## SiGe (F-43m) with Al on 3.7% of the Si sites (8.7×10²⁰ cm⁻³), ordered alloy, periodic array of neutral dopants, at the undoped r2SCAN lattice, no spin-orbit coupling
LAK on r2SCAN geometries results
remark: not checked against measurements
Fermi level below the valence band edge (undoped host with as many holes in jellium): 0.320 eV

## clean Mo(110), H2 adsorbed on a full inhibitor layer of chlorotrimethylsilane (bound by SiMe3Cl → SiC3H9* + Cl*; 2.0 per nm²), in-plane cell area 1.54 nm², pressure of the gas 10 Pa
transition-state theory on r2SCAN+rVV10 results
remark: this method missed its lab check on layers' densities and losses
log10 of the equilibrium fractional coverage by the intact molecule, ignoring reactions (250 °C): -8.0

## a-In–Ga–Zn–O with cation ratio In:Ga:Zn = 4:1:1, O atom (bonded to 3 In and 1 Zn; to 2 In and 1 Zn without the defect; 3.71 Å from the defect) at an O vacancy holding one H (charge -1; as H on metal; the missing O was bonded to 2 In, 1 Ga and 1 Zn; nearest metals Zn at 1.8 Å, In at 1.8 Å, Zn at 2.5 Å, In at 2.7 Å and In at 3.5 Å)
LAK on r2SCAN geometries results
remark: such values missed their lab check; a learned potential made the glass; it may ionize in a larger cell; metals trap two of the electrons, and in HSE06 such forms are almost never as stable as charge +1
quadrupole coupling C_Q of ¹⁷O: -3.04 MHz

## Cu(100) with 3.9 F/nm² on the terrace, etch step *CuF + *F → CuF2(g) (the Cu is an adatom, and takes F from the terrace), cell area 1.01 nm²
r2SCAN+rVV10 results
remark: not checked against measurements; a higher saddle may lie on the way
activation barrier: 0.22 eV
reverse barrier (from the adsorbed products): 0.40 eV

## a-InGaZnO$_4$ model prepared by cooling at 3 K/ps, In atom (neighbours O at 2.10, 2.11, 2.19, 2.26, 2.32 and 2.51 Å; nearest metal Ga at 3.22 Å; 4.41 Å from the defect) at interstitial H (charge 0; as H on metal; nearest metals Zn at 1.7 Å, Zn at 1.8 Å, Ga at 2.9 Å, Zn at 3.4 Å and Zn at 3.5 Å)
LAK on r2SCAN geometries results
remark: a learned potential made the glass; this form is never the stable one in HSE06
net s spin on the atom (in its PAW sphere): -0.003 electrons
net p spin on the atom (in its PAW sphere): -0.002 electrons
net d spin on the atom (in its PAW sphere): 0.003 electrons

## cubic Li$_2$PtGa (space group F-43m), monocrystalline with (001) top facet, current flow along [110], zero surface specularity
r2SCAN + a Boltzmann size-effect model results
remark: not checked against measurements; its bulk resistivity comes from a calculation that missed its lab check
thin-film resistivity at 295 K (5 nm thick): 18.6 μΩ cm
thin-film resistivity at 295 K (10 nm thick): 13.7 μΩ cm
thin-film resistivity at 295 K (20 nm thick): 11.0 μΩ cm

## gas-phase ion-pair formation e⁻ + SnH3(tBu) → SnH3⁻ + tBu⁺ + e⁻
r2SCAN-D4//ωB97X-D3(BJ) results
remark: not checked against measurements
thermochemical threshold energy at 0 K: 7.10 eV

## AlN, substitutional C on the N site, neutral spin-1/2 defects at 1×10²⁰ cm⁻³, direction-averaged
r2SCAN + T-matrix and Boltzmann transport results
remark: this method missed its lab check; leaves out scattering by the defect's spin or reorientation
lattice thermal conductivity at 200 K: 169 W/(m K)
lattice thermal conductivity at 400 K: 102 W/(m K)
lattice thermal conductivity at 600 K: 73.8 W/(m K)